Calculated properties

Task: estimate the r²SCAN result for the hop of a single Hf impurity into an adjacent Al vacancy in aluminium (Fm$\bar{3}$m, cubic) (jump vector (0, 0.5, 0.5) in fractional coordinates, jump length 2.83 Å) (remark: not checked against measurements).
Answer: energy barrier 1.20 eV